Crystal & Symmetry & Case & Method & Result \\
\hline
Zn8S4Se3Te & P3m1 & Br substituting for S (site 3 of 4), 1 in 12 & SevenNet-l3i5 (machine-learned potential) & substitution energy 0.26 eV \\
CaSn2S3 & I4/mmm & (110) surface, 8.6 Å film & DFT (PBEsol) & electron affinity 3.27 eV \\